Calculated properties

Zn0.125Cd0.875Te/Cd0.4375Mg0.5625Te on Zn0.25Cd0.75Te(001) | HSE06 with spin–orbit coupling | electron barrier from the first layer into the second 0.479 eV | hole barrier from the first layer into the second 0.395 eV | computed first layer's gap 1.30 eV | computed second layer's gap 2.18 eV